DFT results

Calculations on the reaction 4 W(s) + B2H6(g) → 2 W2B(s) + 3 H2(g) with RPBE//rev-vdW-DF2 (remark: not checked against measurements) yield a reaction energy (electronic) of -1.29 eV, a reaction free energy at 200 °C with each gas at 1 bar of -2.71 eV, a reaction free energy at 300 °C with each gas at 1 bar of -2.93 eV and a reaction free energy at 400 °C with each gas at 1 bar of -3.15 eV.
Calculations on an O vacancy near the interface of SiO2 on Si3N4 (model 2) (a-SiO$_2$ side, 1.3 Å from interface 1, site with 2 Si nearest neighbors) with HSE (remark: one site in one model; includes a wider rearrangement of the stack; this method missed its lab check; includes rebonding) yield an optical (vertical) transition level ε$_{opt}$(-1→0) with respect to the valence band maximum of amorphous Si$_3$N$_4$ of 0.88 eV, a structural relaxation energy after vertical charging, q = -1 to q = 0 of 2.42 eV and a total mass-weighted displacement, 0/-1 of 11.6 amu^½ Å.
Calculations on a Zn atom (bonded to 4 O; 3.38 Å from the defect) at interstitial H (charge -1; as H on metal; nearest metals Ga at 1.6 Å, Zn at 2.9 Å, Zn at 3.1 Å, Ga at 3.2 Å and Zn at 3.4 Å) in amorphous Ga-Zn oxide (Ga:Zn = 1:2) with HSE06 on r2SCAN geometries (remark: such values missed their lab check; a learned potential made the glass; usually not the lowest form at this charge) yield a ⁶⁷Zn C_Q of 12.5 MHz.
With HSE06 on r2SCAN geometries, we obtain for an In atom (bonded to 5 O at 2.09 to 2.28 Å) in amorphous In2O3 (defect-free, quenched sample 7) (remark: such values missed their lab check, which had only other elements; a learned potential made the glass) a ¹¹⁵In quadrupole coupling C_Q (eQV_zz/h) of 392 MHz.
Calculations on copper replacing gallium in luzonite-type Ga$_3$AlAs$_4$ (alloy with an ordered atomic arrangement) with r2SCAN with HSE06 band edges + a polaron self-interaction correction (remark: less sure for a partly filled d or f shell; may be too deep; this method missed its lab check) yield an E(-/2-) - E$_{VBM}$ of 0.88 eV and an E$_{CBM}$ - E(-/2-) of 0.79 eV.
With rev-vdW-DF2//r2SCAN+rVV10, we obtain for the etch step (*O)2Si(CH3)2 + HF(g) + H2O(g) → (*O)2SiF(CH3) + CH4(g) + H2O(g) (HF replacing CH3, with H2O as the proton's relay) on a-SiO$_2$ with 4.1 Si-CH$_3$ groups/nm² (at the Si atom initially bonded to two O (1.64, 1.65 Å) and two C (1.84, 1.85 Å), 1.85 Å bond cleaved, 1.45 nm² surface cell) (remark: not checked against measurements; one patch of a glass that a learned potential made; one site of one small amorphous model) a total binding energy of the two coadsorbed reactants relative to the free molecules and surface (negative if bound) of -1.07 eV.
With r²SCAN, we obtain for Zr substituting for Ni at the Σ5 (310)[001] symmetric tilt grain boundary in CsCl-type NiAl (uniaxial tensile strain along the GB normal at 0 K with fixed transverse dimensions, one zirconium atom per 0.52 nm² of GB, bicrystal of 112 sites, 5.7 Å wide at its narrowest, 13 Å between GBs) (remark: not checked against measurements) a gain in theoretical tensile strength over the clean boundary (negative if weakened) of -13.3 %.
Calculations on scandium diffusion via vacancies in orthorhombic nickel monosilicide [Pnma] (substitutional on the Ni site, paired with a Ni vacancy, b < a < c setting) with r²SCAN (remark: not checked against measurements; an upper bound; activation energies built on it missed their lab check) yield a migration energy along [010] of 2.56 eV, an upper bound on the 3D migration barrier of 3.12 eV and a highest saddle-point energy for solute jumps, relative to the most stable solute–vacancy pair of 0.82 eV.
With r²SCAN, we obtain for Ca on Al's site next to Sc on Al's site in wurtzite AlN [P63mc] (charge -1, atom: Sc with 5 N at 2.00 to 2.89 Å, part of the defect) a net Bader charge on Sc in the ground state of 1.82 e.
With DD-PBE0 on HSE06 geometries, we obtain for silver replacing silicon in zincblende SiGe [F$\bar{4}$3m] (an ordered alloy, charge -1, spin 1, about C3v symmetry, nucleus: Ag with 4 Ge at 2.44 to 2.51 Å, part of the defect and with the most spin) (remark: transition-metal guests' couplings missed their lab check; the ground state is unsure; the orbital term is left out, and may be large) an anisotropic ¹⁰⁷Ag hyperfine constant b (A$_∥$ = a + 2b) of 6.70 MHz.
With r2SCAN with half a core hole, we obtain for an O atom (neighbours Ga at 1.82 Å (which has 4 O), Zn at 1.94 Å (4 O), In at 2.08 Å (5 O)) in amorphous oxide with a metal composition of In:Ga:Zn = 1:3:2 (defect-free, melt-quenched sample 5, broadened by 1 eV, energy scale aligned to the experimental peak of ZnO) (remark: such values missed their lab check; a learned potential made the glass) an oxygen K-edge photoabsorption onset (defined by σ reaching 0.25 Mb) of 532.01 eV, a centroid energy of the O K-edge absorption spectrum between 528 and 548 eV of 538.83 eV, a position of the 1st of 3 absorption peaks at the O K edge of 535.4 eV, an O K-edge photoabsorption peak location (no. 2 of 3) of 537.5 eV and an energy position of peak 3 of 3 in the O K-edge absorption spectrum of 539.6 eV.
With r²SCAN, we obtain for interstitial O near the interfaces of the Hf$_{0.5}$Zr$_{0.5}$O$_2$/SiO$_2$ stack on Si(001) (1.7 Å into the amorphous Hf0.5Zr0.5O2 from interface 2, the first interface of SiO2 with Hf0.5Zr0.5O2, bonded to 1 Si + 1 Zr at charge -2, Fermi level at the VBM of Si, against O2 molecules) (remark: one site in one model; the defect moves or rebonds away from this site; not checked against measurements) a defect formation energy E$_f$ for q = -2 of -2.83 eV.
With HSE, we obtain for interstitial N in stibnite Sb2S3 [Pnma] (with the pure elements as reservoirs) (remark: a lower state may be missing; an unsure finite-size correction; not checked against measurements) an E$_{form}$ at the VBM (q = +5) of 0.06 eV.
With r²SCAN, we obtain for an O atom (bonded to 1 In and 2 Ga; 3.62 Å from the defect) at an O vacancy (charge +2; the missing O was bonded to 1 In, 1 Ga and 1 Zn; nearest metals Zn at 2.4 Å, Ga at 2.8 Å, In at 2.9 Å, Ga at 3.1 Å and Ga at 3.2 Å) in amorphous oxide with a metal composition of In:Ga:Zn = 1:2:1 (remark: such values missed their lab check; a learned potential made the glass) a nuclear quadrupole coupling constant C_Q of ¹⁷O of 5.11 MHz and a η$_Q$ of 0.57.
With RPBE//rev-vdW-DF2, we obtain for the reaction Ir(EtCp)(chd)* → Ir(cyclo[CH2CHCHCHCHCH])(EtCp)* + H* on Ir(100) (chd: 1,3-cyclohexadiene) (remark: an adsorbed state has a lower form, perhaps behind a barrier) an energy barrier for the surface reaction from the adsorbed initial state of 0.73 eV.
With r2SCAN on HSE06 geometries, we obtain for Ni on B's site in BN [F-43m] (charge 0, spin 3/2, about Td symmetry) an integrated spin density summed over all B sites of 0.05 electrons, an integrated spin density summed over all N sites of 1.25 electrons and an integrated spin density summed over all Ni sites of 1.71 electrons.
With rev-vdW-DF2, we obtain for AlCl$_2$* → AlCl* + Cl* on P-precovered Al/Co-terminated CoAl(110) (5.5 P/nm²) (in-plane cell area 0.91 nm²) (remark: this method missed its lab check on clean surfaces' barriers; the saddle has no imaginary mode on a rigid slab; the surface itself rearranges) a reverse activation barrier from the separately adsorbed products of 0.18 eV and a coverage-induced shift of the transition-state energy from its clean-surface value, both relative to the gas phase of 0.77 eV.
Calculations on B on Si's site next to Mg on Si's site in beta-Si3N4 [P63/m] (charge 0, spin 1/2, about C1 symmetry, nucleus: Si with 4 N at 1.70 to 1.92 Å, 2.72 Å from the atom with the most spin) with PBEsol on HSE06 geometries yield a spin density integrated over the atom's Voronoi cell of 0.019 electrons.
Calculations on the reaction Zr* + PMe3(g) → Zr(PMe3)* at a top Zr atom (originally bonded to 6 F; already out on the surface, 6.4 Å from its lattice site) on surface-fluorinated monoclinic ZrO$_2$($\bar{1}$11) (F coverage: 18.0 atoms/nm²) (with surface reconstruction, 1.33 nm² surface cell) with HSE06-D3(BJ)//r2SCAN+rVV10 (remark: not checked against measurements; a state may be metastable; the surface has many rebuilt forms, and lower ones may exist; the surface is metastable, as it has a lower form) yield a ΔE of ligand uptake of -1.74 eV.
Calculations on As on Si's site next to Cl on C's site in 4H-SiC [P63mc] (on the hexagonal site of C and the hexagonal site of Si, net spin 1 μB at charge +1 and 0 μB at charge 0) with HSE (remark: depends on the cell's size) yield an E(+/0) - E$_{VBM}$ of 2.54 eV and a donor ionization energy (+/0) of 0.60 eV.
With HSE, we obtain for diffusion of interstitial calcium in alpha-quartz germanium dioxide [P3$_1$21] (path: the lowest for long-range travel along one line, charge +2) (remark: not checked against measurements) a lowest eigenvalue of the saddle-point elastic dipole tensor relative to the orientation-averaged ground state (positive for lattice expansion) of -3.7 eV, a middle principal value of the elastic dipole difference between the transition state and the orientational average of the ground state, positive for expansion of -1.3 eV and a highest principal value of the activation elastic dipole tensor (saddle point minus orientation-averaged ground state, positive for expansion) of 5.4 eV.
Calculations on the pre-reactive complex for the oxidative addition reaction IrCl3 + CH3OH → IrH(CH3O)Cl3 in the gas phase (spin triplet) with PW6B95-D3(BJ)//ωB97X-D3(BJ) (remark: not checked against measurements; strong spin-orbit coupling is left out) yield an enthalpy minus the summed enthalpies of the isolated reactants, all at 298 K of -116.0 kJ mol⁻¹.
Calculations on the ligand transfer F* + SiCl4 → Cl* + SiFCl3, which hands Cl to a top Al atom (originally bonded to 5 F) on (11$\bar{2}$0) surface of α-AlF$_3$ (surface area of 1.39 nm² per cell) with r2SCAN+rVV10 (remark: not checked against measurements) yield an adsorption energy E$_{ads}$ prior to reaction, with negative values for exothermic adsorption of -0.78 eV, an E$_{rxn}$, isolated reactants to isolated products of -0.27 eV, an energy change from the separated reactants to the products as adsorbed, desorption not included of -0.87 eV and a desorption energy of the product molecule of 0.60 eV.
Calculations on vanadium replacing yttrium in cubic yttrium oxide [Ia$\bar{3}$] (Y site, CN = 6 (O), d$_{avg}$ = 2.28 Å, M = 1 μB (q = +3), 0 μB (q = +2)) with HSE (remark: the host also self-traps holes; such barriers missed their lab check, and real ones can be far lower) yield a classical hole-capture energy barrier from the crossing of the configuration-coordinate curves, initial charge +2 of 0.19 eV.
Calculations on Cl on O's site next to Fe on Ga's site in β-Ga2O3 [C2/m] (in its lowest form at each charge) with r²SCAN (remark: the supercell may bias an open shell's anisotropy; not checked against measurements) yield a lowest principal value of the force dipole tensor at defect charge q = 0 (positive when it dilates the crystal) of 13.2 eV, an intermediate eigenvalue of the elastic dipole tensor in charge state 0 (positive for lattice expansion) of 15.7 eV and a highest principal component of the elastic dipole tensor, P$_{max}$ (charge state 0, positive for expansion of the host) of 18.1 eV.
With r2SCAN+rVV10, we obtain for a C atom (bonded to H, O and 2 C) of intact adsorbed iPrOH on clean (10$\bar{1}$0) surface of GaN (θ = 1.01 nm⁻²) (remark: at best metastable, as a reacted form is lower) a carbon–hydrogen bond length of 1.10 Å, a carbon–oxygen bond length of 1.46 Å, an interatomic distance between bonded C atoms of 1.51 Å and a z − z(top heavy atom of the adsorbate-free surface) of 2.5 Å.
Calculations on Sc on Zr's site next to interstitial H in monoclinic ZrO2 [P21/c] (charge -1, spin 1/2, about C1 symmetry, nucleus: Sc with 7 O at 2.09 to 2.23 Å and 1 H at 2.27 Å, part of the defect, 4.18 Å from the atom with the most spin) with PBEsol on HSE06 geometries (remark: transition-metal guests' couplings missed their lab check; this charge is never the stable one) yield an a$_{iso}$(⁴⁵Sc) of 1.20 MHz and an anisotropic hyperfine constant b of ⁴⁵Sc (A∥ = a + 2b) of 0.50 MHz.
With harmonic transition-state theory on r2SCAN+rVV10//rev-vdW-DF2, we obtain for the reaction ScCp2* → Sc(Cp)* + (Cp)* on Sc/Si-terminated ScSi(010) (axes c < a < b) (remark: the same calculation in rev-vdW-DF2 missed its lab check on barriers; DFT didn't follow the whole path) a log10(k$_f$/s⁻¹) at 200 °C of 0.7, a log10(k$_f$/s⁻¹) at 300 °C of 3.1, a log10(k$_f$/s⁻¹) at 400 °C of 4.7 and a log₁₀(k_−1/s⁻¹), reverse step, per site with θ = 1 for each reacting adsorbate, T = 300 °C of 9.4.
With collision-limit rate theory on ωB97M-V//ωB97X-D3(BJ), we obtain for the gas-phase ligand exchange Cu(dmap)2 + SiH3N(CH3)2 → Cu(N(CH3)2)(dmap) + SiH3OCH(CH2N(CH3)2)(CH3) (dmap: 1-dimethylamino-2-propoxide) (remark: not checked against measurements; no saddle was found, and the real rate may be far lower; a second search found a slower path, over a saddle) an upper limit to log10 of the reaction efficiency k/k$_{coll}$ at 100 °C (high-pressure limit) of -6.3, an upper limit to log10 of the reaction efficiency k/k$_{coll}$ at 200 °C (high-pressure limit) of -4.6, an upper limit to log10 of the reaction efficiency k/k$_{coll}$ at 300 °C (high-pressure limit) of -3.6 and an upper limit to log10 of the reaction efficiency k/k$_{coll}$ at 400 °C (high-pressure limit) of -2.9.
Calculations on Ga on Ti's site in rutile TiO2 [P42/mnm] (net spin 1 μB at charge 0 and 0 μB at charge -1) with DD-r2SCAN (remark: depends on the cell's size; such values missed their lab check) yield an effective phonon frequency ħΩ for charge state 0 in the 0/-1 configuration coordinate diagram of 28 meV, a structural relaxation energy of the q = -1 state from the atomic positions of the q = 0 state of 1.40 eV, a S (q = -1, from the q = 0 geometry) of 40, an effective phonon frequency ħΩ for charge state -1 in the 0/-1 configuration coordinate diagram of 31 meV and a free-to-bound emission linewidth at 0 K (electron capture in charge state 0) of 0.54 eV.
Calculations on a defect pair of carbon replacing arsenic and an arsenic monovacancy in zincblende gallium arsenide [F$\bar{4}$3m] (charge +1, spin 1/2, about Cs symmetry, nucleus: Ga with 3 As at 2.44 to 2.45 Å, with the most spin) with PBEsol on HSE06 geometries (remark: this charge is never the stable one) yield a spin density integrated over the atom's Voronoi cell of 0.308 electrons.
Calculations on Al substituting for Ru at the Σ3 (111)[1$\bar{1}$0] symmetric tilt grain boundary in RuAl with the CsCl structure (one antisite atom per 0.62 nm², at an Ru site 1.2 Å from the boundary plane) with r²SCAN (remark: not checked against measurements) yield a segregation energy relative to a substitutional site in bulk RuAl (negative = favorable segregation) of -0.40 eV.